Task: estimate the a mean-field microkinetic model on r²SCAN+rVV10//rev-vdW-DF2 (worse than guessing on published processes) result for thermal ALD of rhodium on Rh(111) with RhCp(CO)2 as the precursor and O₃ as the co-reactant (doses: 10 Pa for 2 s then 100 Pa for 10 s, with 5 s purges) (remark: this model missed its lab check; the model has no sink for the precursor's carbon, so any that stays limits growth; the slab's lower magnetic state isn't used).
Answer: T_min of the ALD window (scan range 50–400 °C) 175 °C

Task: estimate the a mean-field microkinetic model on RPBE//rev-vdW-DF2 (worse than guessing on published processes) result for thermal ALD of IrSi on Si-terminated IrSi(011) (axes b < a < c) from IrF6, then SiH4 (doses: 10 Pa for 2 s then 100 Pa for 10 s, with 5 s purges) (remark: this model missed its lab check; saturation is unsure, as dense layers rebuild the surface; self-limited growth; the amount may depend on the film's assumed reach).
Answer: net growth per cycle (GPC) of Ir at 200 °C 3.2 atoms/nm² and net growth per cycle (GPC) of Si at 200 °C 4.2 atoms/nm²

Task: estimate the r2SCAN result for the Σ51 (551)[1-10] symmetric tilt grain boundary in diamond-cubic C.
Answer: nearest-neighbor C-C distance 1.46 Å

Q: What does RPBE on r²SCAN geometries give for Re on Zr's site at the I2 stacking fault on (0001) in Zr (P63/mmc) (remark: not checked against measurements; a lower structure may be missing; may be too low, as whole planes slid)?
A: The E_seg at the site nearest the fault plane, negative for binding is 0.024 eV and the ΔE_seg (most favorable site near the fault, negative = segregation favored) is -0.312 eV.

Task: estimate the r²SCAN+rVV10 result for a surface O atom (bonded to Si, and to Hf of the adsorbate; 0.1 Å above the adsorbate-free surface's top heavy atom) beside the adsorbed product of the step O-Hf(MeCp)2(OMe)* → O-HfH(MeCp)2* + H2C=O (earlier: Hf(MeCp)2Me(OMe) binds at O-H and loses Me as CH4) on α-cristobalite SiO₂(101) slab with single (Q3) silanols at a coverage of 4.9 nm⁻² (coverage = 0.61/nm2) (remark: the product may have lower forms).
Answer: bond length d(O-Si) 1.60 Å and O–Hf bond length to the adsorbate 1.97 Å

Task: estimate the HISS result for a peroxide center from intrinsic hole trapping (q = +2) in amorphous indium-gallium-zinc oxide with a metal atom ratio of 1:4:1 (on atoms up to a few Å from a valence-band-edge O atom initially bound to Ga at 1.83 and 1.84 Å and to Zn at 1.96 Å) (remark: a learned potential made the glass; not checked against measurements, and a related check on crystals missed; one site in one model).
Answer: charge-state transition level (2+/0) under the CBM 2.31 eV and charge-state transition level (2+/0) referenced to the VBM 1.59 eV

Task: estimate the rev-vdW-DF2 result for CH₂CH adsorbate on Ni-terminated δ-Ni₂Si(100) (lattice axes b < a < c).
Answer: shortest C-Si distance (adsorbate C, surface Si) 1.88 Å, shortest C-Ni distance (adsorbate C, surface Ni) 2.04 Å, r_max(C–H), adsorbate-internal bonds 1.10 Å and C–C bond length in the adsorbate 1.40 Å

Q: What does r2SCAN give for an extra Ga atom in H-free amorphous silicon oxycarbide with 9% C (for q = +2, averaged over cells with only the lowest-energy site of each counted) (remark: this method missed its lab check; the glass is a bond-switching model; charge or spin leaves the guest in some cells)?
A: The shortest interatomic distance from Ga is 1.98 Å.

Q: What does r²SCAN+rVV10 give for the reaction MoCl5 → MoCl4* + Cl* at a full inhibitor layer of trichloro(propyl)silane (bound by Si(nPr)Cl3 → SiC3H7* + 3 Cl*; 1.3 per nm²), less one molecule per cell, on bare tungsten(110) (supercell area of 1.48 nm²) (remark: the inhibitors move aside, over an unknown barrier)?
A: The Mo–Cl distance of the forming or breaking bond in the activated complex is 2.77 Å, the Mo–W distance of the forming or breaking bond in the activated complex is 2.81 Å and the Cl–W distance of the forming or breaking bond in the activated complex is 2.46 Å.

Task: estimate the HSE06 on r²SCAN geometries result for an O atom (bonded to 2 Ga and 1 Zn; 3.16 Å from the defect) at interstitial H (charge -1; as H on metal; nearest metals Zn at 1.7 Å, Zn at 1.8 Å, In at 3.1 Å, In at 3.4 Å and Zn at 3.7 Å) in low-density a-InGaZnO₄ model with ρ = 5.24 g·cm⁻³ (remark: such values missed their lab check; a learned potential made the glass; the structure isn't a minimum in HSE06; usually not the lowest form at this charge; includes a lasting rearrangement of the glass).
Answer: C_Q (e²qQ/h) of ¹⁷O 5.23 MHz

Q: What does HSE06 on r²SCAN geometries give for an O atom (bonded to 3 In and 1 Ga; 2.66 Å from the defect) at an O vacancy holding one H (charge +1; as H on metal; the missing O was bonded to 1 In and 3 Ga; nearest metals Ga at 1.8 Å, In at 2.0 Å, Ga at 2.5 Å, Ga at 2.7 Å and Ga at 3.0 Å) in indium gallium oxide (amorphous, 1 In per 1 Ga) (remark: such values missed their lab check; a learned potential made the glass)?
A: The C_Q (e²qQ/h) of ¹⁷O is 2.34 MHz.

Task: estimate the r2SCAN result for Au (Fm3̄m) (shear plane (001), shear direction [110], remaining stresses zero).
Answer: modulus of rigidity at low strain 23.9 GPa